[r²SCAN+rVV10] perovskite-type SrTiO₃, (001) film clamped to the lattice of LaNiO3, space group I4cm (remark: not checked against measurements): strain energy referenced to the fully relaxed, stress-free cell = 56.8 meV per formula unit, avg. in-plane stress (tensile +, compressive −) = -7.1 GPa, applied biaxial strain (positive for tension) = -2.35 %
[PBEsol] rutile TiO2 with 1 Al for Ti and 1 F for O in 8 formula units, lowest arrangement found, (110) film clamped to the lattice of MoO2, space group P1 (remark: not checked against measurements): strain energy referenced to the fully relaxed, stress-free cell = 153.9 meV per formula unit, avg. in-plane stress (tensile +, compressive −) = -5.9 GPa, in-plane misfit strain from the basal lattice constant (tensile positive) = 5.74 %, imposed in-plane lattice strain via the c-axis length (+ = tensile) = -5.50 %
[r²SCAN+rVV10] rutile TiO2, (111) film at +3% biaxial strain, space group Cc (remark: not checked against measurements): strain energy referenced to the fully relaxed, stress-free cell = 62.1 meV per formula unit, avg. in-plane stress (tensile +, compressive −) = 9.4 GPa
[r²SCAN+rVV10] TiO₂ (rutile), (001) film clamped to the lattice of RuO2, space group P42/mnm (remark: not checked against measurements): strain energy referenced to the fully relaxed, stress-free cell = 52.5 meV per formula unit, avg. in-plane stress (tensile +, compressive −) = -11.0 GPa, applied biaxial strain (positive for tension) = -2.57 %
[PBEsol] perovskite CaTiO3, (111) film at +2% biaxial strain, space group Pc (remark: not checked against measurements): strain energy referenced to the fully relaxed, stress-free cell = 34.2 meV per formula unit, avg. in-plane stress (tensile +, compressive −) = 5.0 GPa
[LDA] TiO₂ (rutile), (110) film strained 25% of the way to the lattice of MoO2, space group Imma (remark: not checked against measurements): strain energy referenced to the fully relaxed, stress-free cell = 11.8 meV per formula unit, avg. in-plane stress (tensile +, compressive −) = -0.2 GPa, in-plane misfit strain from the basal lattice constant (tensile positive) = 1.44 %, imposed in-plane lattice strain via the c-axis length (+ = tensile) = -1.38 %
[PBEsol] TiO₂ (rutile), (001) film strained 25% of the way to the lattice of SnO2, space group I212121 (remark: not checked against measurements; its symmetry isn't settled): strain energy referenced to the fully relaxed, stress-free cell = 5.8 meV per formula unit, avg. in-plane stress (tensile +, compressive −) = 3.0 GPa, applied biaxial strain (positive for tension) = 0.96 %
[r²SCAN+rVV10] MgO:Be (rock salt, 2 Be_Mg in 16 f.u.), one quasi-random cell, (001) film at 0% biaxial strain, space group Cm (remark: not checked against measurements): strain energy referenced to the fully relaxed, stress-free cell = 0.0 meV per formula unit, avg. in-plane stress (tensile +, compressive −) = 0.0 GPa
[r²SCAN+rVV10] SrTiO₃ (perovskite, 4 f.u. cell, 1 Ba in place of Sr), (110) film at -2% biaxial strain, space group Pmm2 (remark: not checked against measurements; for one orientation of the dopants; its symmetry isn't settled): strain energy referenced to the fully relaxed, stress-free cell = 55.3 meV per formula unit, avg. in-plane stress (tensile +, compressive −) = -8.0 GPa
[LDA] rutile TiO2 with 2 Al for Ti and 1 O vacancy in 8 formula units, lowest arrangement found, (001) film at -2% biaxial strain, space group Cm (remark: not checked against measurements): strain energy referenced to the fully relaxed, stress-free cell = 25.1 meV per formula unit, avg. in-plane stress (tensile +, compressive −) = -7.0 GPa
[LDA] Ruddlesden-Popper phase Sr₂ZrO₄, (001) film at -2% biaxial strain, space group Pbca (remark: not checked against measurements): strain energy referenced to the fully relaxed, stress-free cell = 16.4 meV per formula unit, avg. in-plane stress (tensile +, compressive −) = -1.3 GPa
[r²SCAN+rVV10] SrTiO₃ (perovskite, 4 f.u. cell, 3 Ba in place of Sr), lowest arrangement found, (001) film clamped to the lattice of SrMoO3, space group Pm (remark: not checked against measurements; for one orientation of the dopants): strain energy referenced to the fully relaxed, stress-free cell = 0.9 meV per formula unit, avg. in-plane stress (tensile +, compressive −) = -0.6 GPa, applied biaxial strain (positive for tension) = -0.43 %
[r²SCAN+rVV10] perovskite-type CaTiO₃, (001) film clamped to the lattice of SrMoO3, space group Pmn21 (remark: not checked against measurements): strain energy referenced to the fully relaxed, stress-free cell = 140.8 meV per formula unit, avg. in-plane stress (tensile +, compressive −) = 8.5 GPa, applied biaxial strain (positive for tension) = 4.00 %